Computed values

Ir₃Ru(111) surface (space group Pm3̄m) (8.8-Å-thick slab) was studied in HSE06, where its computed band-gap energy equals 0.00 eV.

A neutral O vacancy (V_O) in Mn₇YO₁₂ (space group Im3̄) (40-atom simulation cell) was studied in HSE06 (remark: not the ground state; doubtful: the result may owe much to the strain of another method's geometry), where its total magnetic moment per cell equals 56.74 μB.

Within PBEsol+D3(BJ), Al₈Cd₂As₇PS₂ (space group Pm) (remark: doubtful: it includes the strain energy of another functional's geometry) is found to have a formation energy referenced to the R3m phases of CdAl₄P₄S and CdAl₄As₄S of 1.388 meV per atom.

CuPd₂Y₃ (space group P3̄m1) was studied in r2SCAN, where its unit-cell parameter a equals 4.931 angstrom and its cell parameter along the c axis equals 12.11 angstrom.

Within revTPSS, Al replacing Cr (Al_Cr) in AlB2-type CrB₂ (space group P6/mmm) (12.5% Al-doped) is found to have a density of electronic states g(E) within roughly 0.4 eV on either side of the Fermi level of 0.448 states/eV per atom, a spin polarization near EF of 35.76 %, a total magnetic moment per cell of 10.93 μB and a maximum local spin moment of 1.697 μB.

A neutral Si vacancy (V_Si) in NiZrSi (space group Pnma) (24-atom simulation cell) was studied in r2SCAN, where its density of electronic states g(E) within roughly 0.4 eV on either side of the Fermi level equals 0.548 states/eV per atom.

Within HSE06, Al₅FeRu₄(110) surface (space group P4/mmm) (8.4-Å-thick slab) is found to have a magnetic moment of 0.33 μ_B/atom.

Within rVV10, TiSi(100) surface (space group Cmmm) (12.6-Å-thick slab) (remark: doubtful) is found to have a density of electronic states g(E) within roughly 0.2 eV on either side of the Fermi level of 0.638 states/eV per atom.

Within HISS, a (110)-cut slab of Ir₂Sc₃Mg (thickness ≈ 9 Å, indices referred to the ordered cell, Ni substituted for the outermost Ir) is found to have a computed band-gap energy of 0.00 eV.

A nanosheet of ZrHf₄S₄Se₆ (space group Cm) (2-layer) was studied in mTASK, where its computed smallest valence-to-conduction band gap at the same k-point equals 1.617 eV.

Within vdW-DF, Y4SnSiS2 (space group I-4m2) is found to have a computed band-gap energy of 0.00 eV.

Se replacing O (Se_O) (site 1 of 4) in Ga₄SrO₇ (space group C2/c) (1 out of 14) was studied in r2SCAN, where its unit-cell parameter a equals 14.08 angstrom, its b-axis lattice constant equals 9.537 angstrom, its cell parameter along the c axis equals 5.727 angstrom, its mean dopant–neighbour distance over the 2 closest atoms equals 2.313 angstrom and its atomic volume change ΔΩ/Ω0 equals 7.248 %.

Within HSE06, Si₂GeN₄(010) surface (space group P2₁/m) (4.4-Å-thick slab) is found to have a computed band-gap energy of 1.79 eV.

Within vdW-DF2, Ta₄Sr₃O₁₂ (space group Im3̄) (remark: doubtful) is found to have a density of electronic states g(E) within roughly 0.4 eV on either side of the Fermi level of 0.169 states/eV per atom.

Pb replacing In (Pb_In) (site 1 of 2) in AlGaIn₄As₆ (space group C222) (1 out of 8) was studied in HSE06 (remark: doubtful: it includes the strain energy of another functional's geometry), where its substitution energy E_sub equals 1.57 eV.

Within PBEsol, ScF3 (space group Pm-3m) is found to have a Hill shear modulus of 42.69 GPa, a polycrystalline Young's modulus (Hill) of 111.8 GPa, a polycrystalline Poisson's ratio ν (Hill average) of 0.309, a speed of sound (longitudinal, polycrystalline) of 7.717 km/s, a transverse wave speed cT in a polycrystalline solid of 4.057 km/s and a θD^el of 532.5 K.

Within GAM, a neutral Ni vacancy (V_Ni) (site 3 of 5) in GaNi₁₄Cr (space group P4/mmm) (32-atom simulation cell) is found to have a density of electronic states g(E) within roughly 0.4 eV on either side of the Fermi level of 1.391 states/eV per atom, a spin polarization near EF of -46.59 %, a total magnetic moment per cell of 19.64 μB and a maximum local spin moment of 2.676 μB.

Pb replacing Mg (Pb_Mg) (site 2 of 3) in Y₂Mg₉Sr (space group C2/m) (1 out of 27) was studied in optB88-vdW (remark: doubtful: it includes the strain energy of another functional's geometry), where its substitution energy E_sub equals -0.40 eV.

ZnSr₂PAs(110) surface (space group Cmc2₁) (16.3-Å-thick slab) was studied in HSE06, where its conduction band minimum below the vacuum level equals 1.72 eV.

Within HSE06, HfNbZr2Ti4As4 (space group Amm2) is found to have a density of electronic states g(E) within roughly 0.4 eV on either side of the Fermi level of 0.428 states/eV per atom, a maximum zone-centre phonon frequency ω_max of the modelled cell of 376.8 cm^-1 and a formation energy referenced to the Cmcm phases of HfZrTi₂As₂ and NbZrTi₂As₂ of -4.249 meV per atom.

Ni₅Pt₄Fe₄ (space group I4/m) was studied in SOGGA, where its magnetic moment equals 1.28 μ_B/atom.

Within PET-OMat-S+D3(BJ) (machine-learned potential), SiTe₂ (space group C2/c) is found to have a Hill shear modulus of 14.79 GPa, a polycrystalline Young's modulus (Hill) of 35.82 GPa and a polycrystalline Poisson's ratio ν (Hill average) of 0.211.

Fe3Pt (space group P63/mmc) was studied in PBEsol, where its magnetic moment equals 2.01 μ_B/atom. In the lab, Fe3Pt (Cu3Au type, Pm-3m) shows a saturation moment per atom of 2.24 μB (0 K, ordered state).

Within PBEsol, Sr2FeNbO6 (space group P21/c) (remark: not the ground state) is found to have a magnetic moment of 0.49 μ_B/atom.